Computed values

Hf3TaC [Pm-3m] was studied in MACE-MPA-0 (machine-learned potential) (remark: without LO-TO splitting), where its highest Γ-point phonon frequency equals 447 cm⁻¹.

Within PET-OMat-S (machine-learned potential), Ti2P2TeSe [Imm2] (on the lattice of Zr2P2TeSe) is found to have a minimum optical phonon frequency ω_min at the Γ point (imaginary modes negative) of 101.2 cm⁻¹.